DFT results

Task: estimate the r2SCAN result for Na4Zr2Si3O12 [R-3c].
Answer: Frohlich constant for electrons 2.87, electron-polaron binding energy E_b 191 meV, electron polaron effective mass 0.94 m₀, Frohlich coupling strength for holes 6.02 and average energy of the polar longitudinal-optic modes 64 meV

Q: What does r2SCAN give for Ba2Sr(BO3)2 [C2/m]?
A: The Frohlich constant for electrons is 3.47, the electron-polaron binding energy E_b is 169 meV, the electron polaron effective mass is 1.5 m₀, the Frohlich coupling strength for holes is 7.44 and the average energy of the polar longitudinal-optic modes is 46 meV.

Task: estimate the r2SCAN+rVV10 and r2SCAN result for Rb2S5 [P212121].
Answer: Frohlich constant for electrons 3.32, electron-polaron binding energy E_b 51 meV, electron polaron effective mass 2.6 m₀ and average energy of the polar longitudinal-optic modes 15 meV

Task: estimate the r2SCAN+rVV10 and r2SCAN result for Ca3Sb2 [P-3m1].
Answer: Frohlich constant for electrons 1.08, electron-polaron binding energy E_b 26 meV, electron polaron effective mass 0.72 m₀, Frohlich coupling strength for holes 0.952, binding energy E_pol of a hole polaron 23 meV and polaron mass for holes 0.47 m₀

Q: What does r2SCAN give for åkermanite (Ca2MgSi2O7)?
A: The Frohlich constant for electrons is 3.16, the electron-polaron binding energy E_b is 178 meV, the electron polaron effective mass is 0.98 m₀, the Frohlich coupling strength for holes is 10.6 and the average energy of the polar longitudinal-optic modes is 54 meV.

Task: estimate the r2SCAN result for Li3AlN2 (lithium aluminum nitride) [Ia-3].
Answer: Frohlich constant for electrons 0.991, electron-polaron binding energy E_b 93 meV, electron polaron effective mass 0.49 m₀ and average energy of the polar longitudinal-optic modes 93 meV

Q: What does r2SCAN+rVV10 and r2SCAN give for Ba3As4 (barium arsenide) [Fdd2]?
A: The Frohlich constant for electrons is 1.19, the electron-polaron binding energy E_b is 20 meV, the electron polaron effective mass is 0.84 m₀, the Frohlich coupling strength for holes is 1.30, the binding energy E_pol of a hole polaron is 22 meV and the polaron mass for holes is 1.1 m₀.

Q: What does r2SCAN+rVV10 and r2SCAN give for InSbS [C2/m]?
A: The Frohlich constant for electrons is 0.292, the electron-polaron binding energy E_b is 9.3 meV, the electron polaron effective mass is 0.21 m₀, the Frohlich coupling strength for holes is 0.644, the binding energy E_pol of a hole polaron is 21 meV and the polaron mass for holes is 0.75 m₀.